DFT results

compound	case	theory	remark	result
aqueous-phase acidic hydrolysis of the silicon–nitrogen bond by H3O⁺ in silicon nitride modeled as the Si(NHSiH3)(NH2)2-NHSiH3 cluster	explicit solvation by 3 further H2O, 1 mol dm⁻³ etchant, by an associative mechanism	PBE0-D3(BJ)/SMD//B3LYP-D4	this method missed its lab check; the change with temperature is unreliable; probably overstates the barrier, as another protonated group would leave first; ωB97M-V's Si-N barriers are far below those from measured etch rates	per-bond log10 TST rate (rate in s⁻¹) for 1 M etchant at T = 80 °C 3.7; per-bond log10 TST rate (rate in s⁻¹) for 1 M etchant at T = 160 °C 5.1
breaking of the Si-O bond in a cluster model of SiO2, Si(OH)2F-OSi(OH)3, by HF with H3O⁺ participation in the aqueous phase	associative mechanism, 3 additional explicit waters, preformed etchant complex at 1 mol/L	PBE0-D3(BJ)/SMD//B3LYP-D4	this method missed its lab check; the change with temperature is unreliable	log10(k_Eyring/s⁻¹) per bond at 80 °C with 1 mol/L pre-associated etchant 5.3
reaction of F⁻(aq) with the low-k SiOCH model cluster Si(CH3)2(OH)-OSi(OH)3 that breaks the Si–O bond	direct mechanism with no adduct intermediate, 3 additional explicit waters, etchant concentration 1 mol/L	PBE0-D3(BJ)/SMD//B3LYP-D4	this method missed its lab check; the change with temperature is unreliable; a lower path may exist	per-bond log10 TST rate (rate in s⁻¹) for 1 M etchant at T = 80 °C -5.3
oxidation of the Si–Sn bond in the SiGeSn cluster model SiH2(OH)-SnH3 by H2O2 in aqueous solution	3 additional explicit water molecules, 1 M etchant, stepwise oxidation	DLPNO-CCSD(T)/CBS//B3LYP-D4 plus ωB97M-V/SMD solvation	this method missed its lab check; the change with temperature is unreliable; a lower path may exist	per-bond log10 TST rate (rate in s⁻¹) for 1 M etchant at T = 80 °C -1.7
aqueous silicon nitride etch step in which water breaks the Si-N bond of the model cluster Si(NH2)3-N(SiH3)2 with the help of ethylene diamine	explicit solvation by 3 further H2O, 1 mol dm⁻³ etchant, by an associative mechanism	LC-ωPBE-D3(BJ)/SMD//B3LYP-D4	this method missed its lab check; the change with temperature is unreliable; probably overstates the barrier, as another protonated group would leave first; ωB97M-V's Si-N barriers are far below those from measured etch rates	per-bond log10 TST rate (rate in s⁻¹) for 1 M etchant at T = 80 °C -1.1
Si–C bond hydrolysis of the low-k SiCOH model cluster SiF3-CH3 in liquid water	no further explicit waters, etchant at 1 mol/L, direct path with no adduct	PBE0-D3(BJ)/SMD//B3LYP-D4	this method missed its lab check; the change with temperature is unreliable	log10 of the pseudo-first-order Eyring rate constant per bond in s⁻¹ at 80 °C in pure water -15.6; log10 of the pseudo-first-order Eyring rate constant per bond in s⁻¹ at 160 °C in pure water -11.2
Ti(OH)3-NH2 + H2O2 reaction (aq, Ti–N cleavage, O–O retained, cluster model of oxidized Ti nitride surface)	3 additional explicit water molecules, 1 M etchant, pathway in which the metal first binds the incoming group	PBE0-D3(BJ)/SMD//B3LYP-D4	this method missed its lab check; the change with temperature is unreliable; the metal has fewer neighbors than in many solids, so may react far more easily than its film; the metal may hold too few waters; ωB97M-V's barriers on metals are below measured ones	per-bond log10 TST rate (rate in s⁻¹) for 1 M etchant at T = 80 °C 5.8
cleavage of the Ga–N bond by HBr in water for the Ga(OH)2(H2O)-NH2 cluster model of GaN	explicit solvation by 3 extra waters, 1 molar etchant in preassociated form, bond from metal to entering group formed first	PBE0-D3(BJ)/SMD//B3LYP-D4	this method missed its lab check; the change with temperature is unreliable; the metal has fewer neighbors than in many solids, so may react far more easily than its film; the metal may hold too few waters; ωB97M-V's barriers on metals are below measured ones	log10(k_Eyring/s⁻¹) per bond at 80 °C with 1 mol/L pre-associated etchant 6.6
aqueous cleavage of the Si-O bond of Si(OH)-O at a corner of the cube Si8O12, whose other corners bear H (a cluster model of SiO2) by F⁻	explicit solvation by 3 further H2O, 1 mol dm⁻³ etchant, by an associative mechanism	ωB97M-V/C-PCM//B3LYP-D4	this method missed its lab check; the change with temperature is unreliable; B3LYP-D4 and ωB97M-V disagree, so the saddle may be misplaced	per-bond log10 TST rate (rate in s⁻¹) for 1 M etchant at T = 80 °C -5.2
aqueous-phase Zr–O bond scission in the ZrO2 cluster model Zr(OH)3-OZr(OH)3 by HO2⁻ without O–O cleavage in the anion	3 additional explicit water molecules, 1 M etchant, pathway in which the metal first binds the incoming group	PBE0-D3(BJ)/SMD//B3LYP-D4	this method missed its lab check; the change with temperature is unreliable; the metal has fewer neighbors than in many solids, so may react far more easily than its film; the metal may hold too few waters; ωB97M-V's barriers on metals are below measured ones; forms with a further bridge, which can be much lower, were left out	per-bond log10 TST rate (rate in s⁻¹) for 1 M etchant at T = 80 °C 6.3
aqueous-phase Si–N bond cleavage by H2O in the silicon nitride model cluster Si(NHSiH3)3-NH2	associative reaction in pure water with 3 more waters included explicitly	DLPNO-CCSD(T)/CBS//B3LYP-D4 plus ωB97M-V/SMD solvation	this method missed its lab check; the change with temperature is unreliable; ωB97M-V's Si-N barriers are far below those from measured etch rates	log10 of the pseudo-first-order Eyring rate constant per bond in s⁻¹ at 80 °C in pure water -3.0; log10 of the pseudo-first-order Eyring rate constant per bond in s⁻¹ at 160 °C in pure water -1.8
aqueous etch step in which water, assisted by HF, cleaves the Si-Si bond of the Si cluster model Si(SiH3)F2-SiH3	explicit solvation by 3 further H2O, 1 mol dm⁻³ etchant, by an associative mechanism	ωB97M-V/C-PCM//B3LYP-D4	this method missed its lab check; the change with temperature is unreliable	per-bond log10 TST rate (rate in s⁻¹) for 1 M etchant at T = 80 °C -5.5
aqueous-phase scission of the germanium–silicon bond in Ge(SiH3)2F-SiH3 (a molecular model for SiGe) by the HF2⁻ ion	direct mechanism with no adduct intermediate, 3 additional explicit waters, etchant concentration 1 mol/L	ωB97M-V/C-PCM//B3LYP-D4	this method missed its lab check; the change with temperature is unreliable; ωB97M-V's barriers for Ge and SiGe are far above those from measured etch rates	per-bond log10 TST rate (rate in s⁻¹) for 1 M etchant at T = 80 °C -11.2
Ge(OH)3-NH2 + H2O2 reaction (aq, Ge–N cleavage, O–O retained, cluster model of oxidized Ge nitride surface)	explicit solvation by 3 further H2O, 1 mol dm⁻³ etchant, by an associative mechanism	r²SCAN-D4/SMD//B3LYP-D4	this method missed its lab check; the change with temperature is unreliable	per-bond log10 TST rate (rate in s⁻¹) for 1 M etchant at T = 80 °C 6.5
aqueous-phase Si–O bond scission by HF in the Si model cluster SiH2(SiH3)-OH	explicit solvation by 3 further H2O, 1 mol dm⁻³ etchant, by an associative mechanism	ωB97M-V/C-PCM//B3LYP-D4	this method missed its lab check; the change with temperature is unreliable	per-bond log10 TST rate (rate in s⁻¹) for 1 M etchant at T = 80 °C 1.8
aqueous cleavage of the In-O bond of In(OH)2(H2O)-OSn(OH)3 (a cluster model of an oxide of In, Ga, Zn or Sn, such as IGZO or ITO) by OH⁻	hydrolytic pathway, 1 M etchant, 3 added explicit waters	PBE0-D3(BJ)/SMD//B3LYP-D4	this method missed its lab check; the change with temperature is unreliable; the metal has fewer neighbors than in many solids, so may react far more easily than its film; the metal may hold too few waters; ωB97M-V's barriers on metals are below measured ones; forms with a further bridge, which can be much lower, were left out	per-bond log10 TST rate (rate in s⁻¹) for 1 M etchant at T = 80 °C 7.6
aqueous Si-Si cleavage reaction between HCl and the SiH2(SiH3)-SiH3 cluster model of silicon	direct mechanism with no adduct intermediate, 3 additional explicit waters, preformed etchant complex at 1 mol/L	PBE0-D3(BJ)/SMD//B3LYP-D4	this method missed its lab check; the change with temperature is unreliable	log10(k_Eyring/s⁻¹) per bond at 80 °C with 1 mol/L pre-associated etchant -7.5
aqueous Si-Si cleavage reaction between HF and the Si(OH)3-SiH2OH cluster model of silicon	explicit solvation by 3 further H2O, 1 mol dm⁻³ etchant, by an associative mechanism	r²SCAN-D4/SMD//B3LYP-D4	this method missed its lab check; the change with temperature is unreliable	per-bond log10 TST rate (rate in s⁻¹) for 1 M etchant at T = 80 °C 0.0
aqueous cleavage of the Si-O bond of Si(OH)3-OAs(OH)2 (a cluster model of arsenic-doped oxide) by acid hydrolysis with H3O⁺	explicit solvation by 3 further H2O, 1 mol dm⁻³ etchant, by an associative mechanism	r²SCAN-D4/SMD//B3LYP-D4	this method missed its lab check; the change with temperature is unreliable; probably too high, as the hydronium must stay beside the bond	per-bond log10 TST rate (rate in s⁻¹) for 1 M etchant at T = 80 °C 0.5; per-bond log10 TST rate (rate in s⁻¹) for 1 M etchant at T = 160 °C 0.9
bond-breaking attack by two HF on the Si–C bond of the low-k SiOCH model cluster Si(OH)3–CH3 in water	associative mechanism, 3 additional explicit waters, preformed etchant complex at 1 mol/L	ωB97M-V/C-PCM//B3LYP-D4	this method missed its lab check; the change with temperature is unreliable	log10(k_Eyring/s⁻¹) per bond at 80 °C with 1 mol/L pre-associated etchant -14.6
the aqueous cleavage of the Si-Ge bond of SiH2(OH)-Ge(SiH3)3 (a cluster model of SiGe) by HF	3 further explicit waters, etchant at 1 mol/L, associative path	LC-ωPBE-D3(BJ)/SMD//B3LYP-D4	this method missed its lab check; the change with temperature is unreliable; ωB97M-V's barriers for Ge and SiGe are far above those from measured etch rates	per-bond log10 TST rate (rate in s⁻¹) for 1 M etchant at T = 80 °C 1.7
aqueous cleavage of the Si-O bond of Si(OSi(OH)3)(OH)2-OSi(OH)3 (a cluster model of SiO2) by HF	explicit solvation by 3 further H2O, 1 mol dm⁻³ etchant, by an associative mechanism	PBE0-D3(BJ)/SMD//B3LYP-D4	this method missed its lab check; the change with temperature is unreliable	per-bond log10 TST rate (rate in s⁻¹) for 1 M etchant at T = 80 °C 3.5
H2SO4-aided reaction of Si(NH2)3-N(SiH3)2 (SiN cluster model) with liquid water to break the Si-N bond	associative mechanism, 3 additional explicit waters, preformed etchant complex at 1 mol/L	PBE0-D3(BJ)/SMD//B3LYP-D4	this method missed its lab check; the change with temperature is unreliable; probably overstates the barrier, as another protonated group would leave first; ωB97M-V's Si-N barriers are far below those from measured etch rates	log10(k_Eyring/s⁻¹) per bond at 80 °C with 1 mol/L pre-associated etchant 0.6; log10(k_Eyring/s⁻¹) per bond at 160 °C with 1 mol/L pre-associated etchant 2.9
Ga-P scission by HOAc (aqueous, GaP modeled as the cluster Ga(OH)2(H2O)-PH2)	3 additional explicit water molecules, 1 M etchant, pathway in which the metal first binds the incoming group	PBE0-D3(BJ)/SMD//B3LYP-D4	this method missed its lab check; the change with temperature is unreliable; the metal has fewer neighbors than in many solids, so may react far more easily than its film; the metal may hold too few waters; ωB97M-V's barriers on metals are below measured ones	per-bond log10 TST rate (rate in s⁻¹) for 1 M etchant at T = 80 °C 3.9